- Rh (001)/anatase-structured TiO2 (101) stack: r²SCAN+rVV10 vertical distance across the interface 1.71 Å
- Pt(001) on KCl(001) (rock salt structure): r²SCAN+rVV10 vertical distance across the interface 2.62 Å
- V (110)/MgO (001) stack: r²SCAN+rVV10 vertical distance across the interface 2.32 Å
- Ir (001)/LaScO3 (100) stack: r²SCAN+rVV10 vertical distance across the interface 1.58 Å
- Ta (110)/MgO (110) stack: r²SCAN+rVV10 vertical distance across the interface 2.16 Å
- Ni (001)/ThO2 (111) stack: r²SCAN+rVV10 vertical distance across the interface 1.76 Å
- Ni (001)/YTaO4 (−111) stack: r²SCAN+rVV10 vertical distance across the interface 1.86 Å
- Sb (0001)/YVO4 (100) stack: r²SCAN+rVV10 vertical distance across the interface 2.50 Å